Simulation summary

When W3Co3Pt2 [Pmm2] is calculated with LDA, the magnetic moment is 0.46 μ_B/atom.
We ran HSE06 on La3TiAl2O9 [P-3m1] (+3% biaxial strain in the (11-20) plane) and found that its magnetic moment is 0.07 μ_B/atom.